r2SCAN+rVV10 predicts that the reaction HfCl4 → HfCl3* + Cl* at a full inhibitor layer of diethyl sulfide (bound by Et2S → C2H5S* + C2H5*; 2.5 per nm²) on clean Ru(0001) surface (1.57 nm² cell) (remark: the inhibitors move aside, over an unknown barrier) has a r‡(Hf–Cl) for the reacting atoms of 3.38 Å, a r‡(Hf–Ru) for the reacting atoms of 2.70 Å and a r‡(Cl–Ru) for the reacting atoms of 2.70 Å.
r2SCAN+rVV10 gives the reaction HfCl4 → HfCl3* + Cl* at a full inhibitor layer of aniline (bound by aniline → aniline*; 1.8 per nm²) on clean Pt(111) surface (1.67 nm² cell) a r‡(Hf–Cl) for the reacting atoms of 3.14 Å, a r‡(Hf–Pt) for the reacting atoms of 2.77 Å and a r‡(Cl–Pt) for the reacting atoms of 3.68 Å.